Calculated properties

1. layered LiMoO2 (space group R-3m), (11-20) slab, 8.3 Å thick: LDA (remark: doubtful: it includes the strain energy of another functional's geometry) surface energy γ 2.21 J/m2